Task: estimate the RPBE//r2SCAN+rVV10 result for the reaction H* + H* → H2(g) (recombinative desorption) at two neighbouring top atoms (Ga-H and Ga-H) on H-covered GaN(0001), with one Al atom in the nearest like top site that isn't bonded to the site (H on three top atoms in four, 1.05 nm² cell) (remark: r2SCAN+rVV10 missed its lab check on barriers).
Answer: activation energy 2.32 eV and reverse reaction barrier relative to the adsorbed product state 0.30 eV

Task: estimate the LAK + Boltzmann transport with a constant relaxation time result for D019 La3Al (relaxed using the r2SCAN functional) (remark: the same calculation in r2SCAN missed its lab check on Hall coefficients for a constant mean free path; a component's sign depends on the scattering that is assumed).
Answer: low-field Hall coefficient R0 for H ∥ a at T = 295 K 0.242 ×10⁻¹⁰ m³/C, low-field ordinary RH (295 K, H ∥ c) -2.99 ×10⁻¹⁰ m³/C and ordinary Hall effect (OHE) coefficient averaged over orientations at 295 K (weak field, negative for electrons) -0.834 ×10⁻¹⁰ m³/C

Q: What does PBE0-D3(BJ) give for gaseous HfMe2?
A: The total dipole moment is 0.01 D, the HOMO energy, E_HOMO is -4.83 eV, the theoretical ε_LUMO − ε_HOMO is 3.38 eV, the zero point energy is 172.8 kJ/mol, the S° at T = 298 K is 336 J/(mol K) and the calculated harmonic wavenumber of the strongest IR absorption band is 1150 cm^-1.

Q: What does r2SCAN give for an intact N2 molecule in the interstitial space of amorphous In–Ga–Zn oxide (In/Ga/Zn = 2/2/1) (at a void-edge site hosting molecular N2 at q = 0, one N coordinated to Zn at 2.25 Å, the other not metal-coordinated, EF = EC, N2 gas reference) (remark: a learned potential made the glass; not checked against measurements; without dispersion; one site in one model; includes a lasting rearrangement of the glass)?
A: The formation energy at charge 0 is 0.73 eV.

Q: What does transition-state theory on r2SCAN+rVV10 with RPBE's prefactor give for a single Cu adatom at a close-packed step of fcc Co(100) (remark: this method missed its lab check on barriers; the prefactor is assumed, and may be tenfold off)?
A: The step-edge exchange rate per path for adatom descent at 25 °C is 3.0 s⁻¹, the step-edge exchange rate per path for adatom descent at 100 °C is 750 s⁻¹, the step-edge exchange rate per path for adatom descent at 250 °C is 420000 s⁻¹ and the step-edge exchange rate per path for adatom descent at 400 °C is 1.4e+07 s⁻¹.

Q: What does HSE06-D3(BJ)//r2SCAN+rVV10 give for RuO4 adsorbed on β-Si3N4(0001) surface terminated with 6.0 Si-H and 6.0 NH groups per nm² (slab cell with a surface area of 1.50 nm²) (remark: not checked against measurements; an electron probably moves on adsorption)?
A: The molecular ΔE_ads (negative for binding) is -0.53 eV.

Q: What does DD-RSH-CAM give for Mo at an interstitial site (Mo_i) in B-Ta2O5 (C2/c) (remark: a lower state may be missing; less sure for a partly filled d or f shell; a charge may not be stable; this method missed its lab check)?
A: The trap level Et − Ev (+3/+2) is 4.26 eV, the trap depth Ec − Et (+3/+2) is 1.39 eV, the trap level Et − Ev (+2/+1) is 4.28 eV, the trap depth Ec − Et (+2/+1) is 1.38 eV, the trap level Et − Ev (+1/0) is 4.52 eV and the trap depth Ec − Et (+1/0) is 1.13 eV.

Q: What does transition-state theory on ωB97M-V//r2SCAN+rVV10 give for the reaction O-H* + HfCp(NMe2)3 → O-Hf(C5H5)(NMe2)2* + HNMe2 (HfCp(NMe2)3 = (cyclopentadienyl)tris(dimethylamido)hafnium) at a full inhibitor layer of butyltrihydroxysilane (bound by Si(nBu)(OH)3 + H* → SiC4H11O2* + H2O; 2.8 per nm²) on OH-terminated amorphous SiO2 (4.1 OH nm⁻²) (supercell area 1.45 nm², p_gas = 10 Pa) (remark: not checked against measurements; an unconfirmed saddle; one patch of a glass that a learned potential made; the slab has a lower form; with estimated vibrations)?
A: The lg(k/s⁻¹) for the reaction starting from the adsorbed state, 250 °C is -0.5.

Q: What does HSE06 (partly with r2SCAN force constants) + T-matrix and Boltzmann transport give for Al on Zr's site in monoclinic ZrO2 (P21/c) (charge -1, no free-carrier scattering, averaged over directions) (remark: the same calculation in r2SCAN missed its lab check on dopants that give free carriers; the defect's scattering is probably a little low; the host's anharmonic force constants fit less well than usual)?
A: The lattice contribution to the thermal conductivity at 300 K with 1 × 10¹⁷ defects per cm³ is 11.1 W m⁻¹ K⁻¹, the lattice component of the thermal conductivity at 300 K with 1 × 10¹⁸ defects per cm³ is 11.1 W m⁻¹ K⁻¹, the kL (300 K, defect conc. 1e19 cm⁻³) is 10.9 W m⁻¹ K⁻¹, the lattice thermal conductivity at 300 K for a defect concentration of 1 × 10²⁰ cm⁻³ is 9.70 W m⁻¹ K⁻¹ and the lattice thermal conductivity at 300 K for a defect concentration of 1 × 10²¹ cm⁻³ is 5.96 W m⁻¹ K⁻¹.

Task: estimate the ωB97M-V/SMD//B3LYP-D4 result for the aqueous cleavage of the Y-O bond of Y(OH)F(H2O)-OY(OH)2(H2O) (a cluster model of Y2O3) by H3PO4 (3 further explicit waters, etchant at 1 mol/L, a path on which the metal first binds the new group) (remark: this method missed its lab check; the change with temperature is unreliable; the vibrations don't confirm a saddle; the metal has fewer neighbors than in many solids, so may react far more easily than its film; the metal may hold too few waters; ωB97M-V's barriers on metals are below measured ones; forms with a further bridge, which can be much lower, were left out).
Answer: Gibbs free energy barrier at 80 °C (largest rise from the reactants or any preceding minimum) 31.0 kJ/mol, log10(k_Eyring/s⁻¹) per bond at 80 °C with 1 mol/L etchant 8.3, Gibbs free energy barrier at 160 °C (largest rise from the reactants or any preceding minimum) 30.8 kJ/mol and log10(k_Eyring/s⁻¹) per bond at 160 °C with 1 mol/L etchant 9.2

Task: estimate the HSE06-D3(BJ)//r2SCAN+rVV10 result for the etch step (*Si)GeH2(OH) + H2O(g) → *SiH + GeH2(OH)2(g) (H2O breaking the last Ge-Si back bond) on Si(111), with one H on each top Si atom (1.15 nm² cell) (remark: its k-points omit Γ, so the gap may be too wide; the reference surface relaxed to a lower form).
Answer: theoretical thin-slab energy gap before the reaction step, taking surface states into account 1.85 eV, E_HOMO (slab, before reaction, vs. vacuum) -5.56 eV, vacuum-aligned LUMO level of the starting slab -3.70 eV, theoretical band gap of the thin slab at the transition state, including surface states 1.85 eV, theoretical electronic gap of the thin product slab (surface states included, no gas-phase products present) 1.85 eV and slab HOMO energy vs. vacuum after reaction, with any gas-phase product removed -5.27 eV

Q: What does ωB97X-D3(BJ) give for gaseous MoO2Cl2(AsH3) (name: (arsine)dichlorodioxomolybdenum)?
A: The Hirshfeld charge on Mo is 0.81 e, the net charge on each O atom from Hirshfeld population analysis is -0.30 e, the net charge on each Cl atom from Hirshfeld population analysis is -0.19 e and the Hirshfeld charge on the arsine ligand is 0.17 e.

Task: estimate the r2SCAN+rVV10//rev-vdW-DF2 result for Ru(cymene)(chd) adsorbed on Ru(0001) precovered with 3.8 NH per nm² (1.59 nm² cell, chd: 1,3-cyclohexadiene, cymene: p-cymene) (remark: the same calculation in rev-vdW-DF2 missed its lab check on clean surfaces; it binds differently on the clean surface).
Answer: change in adsorption energy relative to the clean surface (positive = weaker binding) 1.01 eV

Q: What does BEEF-vdW + harmonic transition-state theory on rescaled rev-vdW-DF2 geometries and vibrations give for O diffusion into the Si-terminated C54-TiSi2(111) surface (axes a < b < c, 1.5 O atoms/nm², from its most stable site up to 2.15 Å deep to that 2.15 to 4.3 Å deep) (remark: not checked against measurements; the clean surface is partly reconstructed)?
A: The log10 of the rate coefficient in 1/s at 200 °C is 6.9, the log10 of the rate coefficient in 1/s at 300 °C is 8.0 and the log10 of the rate coefficient in 1/s at 400 °C is 8.8.

Q: What does ωB97M-V/SMD//B3LYP-D4 with no outer waters give for [Sn(C2O4)(OH)2]2− in water (distorted seesaw, singlet, ligand bound by 2 carboxyl O; ligand, in any protonation state: oxalate)?
A: The lowest Sn–O(carboxyl) Wiberg bond index is 0.16, the highest WBI among the bonds from Sn to the ligand's carboxyl O atoms is 0.34, the Sn–OH Wiberg bond index (min) is 0.54 and the max. WBI(Sn–OH) is 0.59.

Q: What does rev-vdW-DF2 on r2SCAN+rVV10 geometries give for the reaction Si-N + CH3OH → Si-OCH3 + H-N of one molecule with one Si-N bond in a-SiCN:H with 39 at.% H (modeled as Si36N22C28H54) (one bond selected for low product energy, r = 1.79 Å, CN(attacked Si) = 4 N, CN(leaving N) = 3 Si, angles to the bond at the leaving atom 112° and 127°) (remark: barely checked against measurements; the glass is a bond-switching model; probably about 0.2 eV too low, to judge by coupled cluster on molecules)?
A: The E(TS) − E(free molecule) − E(empty glass) is 3.25 eV and the Ea (from the molecule's lowest state next to the bond) is 3.75 eV.

Task: estimate the HSE06 result for vacant O site near the boundary between non-crystalline Al2O3 and non-crystalline In3GaZn2O8 (within a-Al2O3, 3.2 Å beyond interface 2, first shell of 3 Al) (remark: one site in one model; one charge is only metastable; a nearby site is lower; a lower state of another sort isn't counted; not converged with the cell's size; a lower structure may be missing; this method missed its lab check; includes rebonding).
Answer: energy of the vertical +1 → +2 charge transition level measured from the valence band edge of amorphous In3GaZn2O8 1.04 eV, Franck-Condon shift in the final state of the +1 → +2 charge transition 3.08 eV and offset ΔQ of the potential energy minima in the configuration coordinate diagram, +2/+1 26.0 amu^½ Å

Task: estimate the LC-ωPBE-D3(BJ)/SMD//B3LYP-D4 result for the process SiHF2(SiH3) + H2O → SiF2(OH)(SiH3) + H2 in the aqueous phase (1 molar in pure water, molecules treated as undissociated, explicit solvent omitted) (remark: checked against only a few measurements).
Answer: free-energy change ΔG from reactants to products at 25 °C -93.2 kJ/mol

Task: estimate the r2SCAN + harmonic transition-state theory result for diffusion of interstitial N in Ir (Fm-3m) (at 1 bar N2, assuming a dilute solution and no compound formation) (remark: this method missed its lab check on diffusivities).
Answer: log10 permeability in atoms/(m·s) at 100 °C -52.5, log10 permeability in atoms/(m·s) at 400 °C -21.0 and log10 permeability in atoms/(m·s) at 800 °C -6.3

Q: What does a collision-limit estimate on PBE0-D3(BJ) give for the gas-phase reaction Ir(CO)3(NO) → Ir(CO)3 + NO (remark: not checked against measurements)?
A: The log10 of an upper bound on the high-pressure rate constant in s⁻¹ at 200 °C is -1.1, the log10 of an upper bound on the high-pressure rate constant in s⁻¹ at 300 °C is 2.5 and the log10 of an upper bound on the high-pressure rate constant in s⁻¹ at 400 °C is 5.0.

Q: What does r2SCAN give for a Cl–vacancy defect pair (Cl_O–V_O) in corundum (Al2O3) (lowest-energy structure taken separately for each charge) (remark: the supercell may bias an open shell's anisotropy; not checked against measurements)?
A: The strain derivative of the formation energy in charge state 0 under tensile biaxial strain in the (001) plane is -346 meV/%, the strain derivative of the defect formation energy for uniaxial stress along [100] (tensile strain positive), charge state 0, minimum over defect orientations is -149 meV/% and the dE_f/dε for uniaxial stress ∥ [100] (ε > 0 in tension, q = 0, max. over orientations) is -81 meV/%.

Q: What does RPBE//r2SCAN+rVV10 give for the reaction HCOOH → O2CH* + H* (by O-H scission, with the H going to the surface's N) on clean TiN(100) (slab cell with a surface area of 1.16 nm²) (remark: not checked against measurements)?
A: The ΔE, separated reactants → adsorbed products is -0.78 eV.

Q: What does harmonic transition-state theory on rev-vdW-DF2 give for the reaction Co(CH2CHCH2)* → Co* + CH2CHCH2* on Co/Si-terminated CoSi(100) precovered with 8.5 SiCl per nm² (1.17 nm² cell) (remark: this method missed its lab check on clean surfaces' barriers; the layer rearranges into a higher form than its reference, and a lower one may exist; the program warned about an electronic state; an adsorbed state may be short-lived; the search may have missed a lower arrangement of the layer; a lower path may have been missed; no saddle, and the path may rise further)?
A: The 300 °C reverse rate constant per site at unit coverages, log10(k/s⁻¹) is 6.1.

Task: estimate the RPBE//rev-vdW-DF2 result for SiI2N(CH3)2* dissociation to N(CH3)2* and SiI2* on the silicon-terminated hexagonal MoSi2(10-11) surface (remark: not checked against measurements; the surface itself rearranges).
Answer: ΔEr (each adsorbed species calculated separately) -0.49 eV